Computed values

Si vacancy with added 4 H near the interface of nitrided SiO2 on 4H-SiC(11-20), site 2.2 Å into 4H-SiC from slab interface 1; r2SCAN (remark: one site in one model; one charge is only metastable; the same calculation in HSE06 missed its lab check); +2/+1 CTL referenced to the 4H-SiC VBM -0.62 eV; +2/0 CTL referenced to the 4H-SiC VBM -0.73 eV; +1/0 CTL referenced to the 4H-SiC VBM -0.84 eV
near-interface O vacancy in Al2O3/4H-SiC(0001), a-Al2O3/4H-SiC(0001) Si-face, interface 1, 2.9 Å into the a-Al2O3, site bonded to 3 Al; TASK (remark: one site in one model; includes a wider rearrangement of the stack; not converged with the cell's size; a lower structure may be missing; the same calculation in HSE06 missed its lab check); +2/0 CTL referenced to the 4H-SiC VBM 1.25 eV